Simulation summary

When EtI adsorbed on 4H-SiC(0001), with one OH on each top Si atom (non-dissociative adsorption, θ = 1.02 nm⁻²) is calculated with r2SCAN+rVV10 (remark: an idealized termination), the shortest nonbonded distance from I of the adsorbed species to H of the substrate surface is 3.16 Å, the largest change in I–C bond distance upon adsorption is 0.005 Å, the largest change in C–H bond distance upon adsorption is 0.002 Å and the largest change in C-C bond length on adsorption is 0.000 Å.

We ran r2SCAN+rVV10 on EtI adsorbed on amorphous SiO2 with 4.1 Si-CH3 per nm² (non-dissociative adsorption, θ = 0.69 nm⁻²) (remark: one small patch, and a learned potential made the glass) and found that its shortest nonbonded distance from I of the adsorbed species to H of the substrate surface is 3.02 Å, its largest change in I–C bond distance upon adsorption is 0.007 Å, its largest change in C-C bond length on adsorption is -0.002 Å and its largest change in C–H bond distance upon adsorption is 0.001 Å.

When HI adsorbed on H-terminated Si(100)-(2×1) with one H per dimer atom (non-dissociative adsorption, θ = 0.85 nm⁻²) is calculated with r2SCAN+rVV10, the shortest nonbonded distance from I of the adsorbed species to H of the substrate surface is 3.44 Å and the largest change in I–H bond distance upon adsorption is 0.004 Å.